Computed values

SbO(PO4) (space group C2/c) by DFT-r2SCAN -> elastic constant C11 132 GPa, elastic constant C12 86.0 GPa, elastic constant C13 60.3 GPa, elastic constant C22 157 GPa, elastic constant C23 54.0 GPa, elastic constant C33 244 GPa
CuIrY (space group Imma) by DFT-r2SCAN -> elastic constant C11 225 GPa, elastic constant C12 107 GPa, elastic constant C13 138 GPa, elastic constant C22 258 GPa, elastic constant C23 102 GPa, elastic constant C33 206 GPa